Calculated properties

r2SCAN+U run on Mn3TiO8 (#186), at 600 K finished: κ_L ∥ a (within one 100 nm grain) = 6.8 W/mK, κ_L ∥ b (within one 100 nm grain) = 6.8 W/mK, lattice thermal conductivity κ_L of an individual 100 nm crystallite along the c axis = 4.2 W/mK
HSE06 with spin–orbit coupling run on CoPSe (#61), CB electrons finished: Seebeck coefficient α for a doping density of 1e+18/cm³ at 300 K = -530 μV/K, Seebeck coefficient α for a doping density of 1e+19/cm³ at 300 K = -333 μV/K, Seebeck coefficient α for a doping density of 1e+20/cm³ at 300 K = -146 μV/K, Seebeck coefficient α for a doping density of 1e+21/cm³ at 300 K = -93 μV/K
r2SCAN with spin–orbit coupling run on BiSb3Te6 (R-3m), electrons (remark: The undoped crystal's own electrons and holes change the coefficient by 10 μV/K or more up to 10¹⁹ per cm³ at 300 K, up to 10¹⁹ at 600 K and up to 10²⁰ at 900 K, and the second set's often at heavier doping and lower temperature too. Those values, of which some even have their sign reversed, hang on the gap, and on giving electrons and holes the same relaxation time. r2SCAN usually makes a gap too narrow. HSE06 gives these bands a gap of 0.14 eV) finished: maximum power factor per unit relaxation time (PF/τ) for Seebeck magnitudes ≥ 100 μV/K at 300 K = 6.3 ×10¹⁰ W/(m K² s), maximum power factor per unit relaxation time (PF/τ) for Seebeck magnitudes ≥ 100 μV/K at 600 K = 10 ×10¹⁰ W/(m K² s), maximum power factor per unit relaxation time (PF/τ) for Seebeck magnitudes ≥ 100 μV/K at 900 K = 16 ×10¹⁰ W/(m K² s)
r2SCAN+rVV10 run on Hg(HF)2(AsF6)2 (#2) finished: E_hull = 1 meV/atom, E_coh per atom = 3.34 eV atom⁻¹, density ρ = 4.32 g/cm³, ΔH_f (incl. SOC) = -2.077 eV atom⁻¹